First-principles data

compound; space group; system; functional; remark; result
Si6Ge5C; Cm; +1.8% shear strain between [001] and [010]; GFN1-xTB (tight binding); -; theoretical direct band gap 0.154 eV
Ho6Mn6CoAl16; Fm-3m; -; PBE; -; E_f -0.35 eV per atom
ordered Hf0.25Ti0.75N; P4/mmm, tetragonal; -; HSE06; -; theoretical bandgap energy 0.00 eV
Sr2MnNiO6; P4/mmm; -; SevenNet-l3i5 (machine-learned potential); without LO-TO splitting; maximum zone-center phonon frequency (no LO-TO splitting) 435 cm^-1
ZnSnO2; P4mm, tetragonal; -; LDA; doubtful: it includes the strain energy of another functional's geometry; E_f -1.39 eV per atom
BiCuO2; R-3m, rhombohedral; -; r2SCAN; doubtful; near-Fermi-level density of states (DOS, window half-width ≈ 0.2 eV) 0.082 states/eV per atom
Nb3CN2; P-6m2, hexagonal; (0001) biaxial strain, ε = -3%; PBE; -; volume per atom 10.6 Å^3/atom
TaTi3Si4; Pmmm; -; PET-OMAD-S (machine-learned potential); -; volume per atom 14.6 Å^3/atom